crystal & method & remark & result \\
\hline
TiRu(100)/CaMg2Bi2(10-11) interface & r2SCAN+rVV10 & this method failed a lab check: work of separation & W_sep 2.00 J m-2 \\
monolayer SnO contacted by Ti(10-10) & r2SCAN+rVV10 & the sheet didn't stay whole & work per unit area to rigidly separate the interface 5.41 J m-2; equilibrium interlayer distance d_eq 1.73 Å; WF of the contact 4.04 eV; E_vac(with sheet) − E_vac(without sheet) -0.0560 eV \\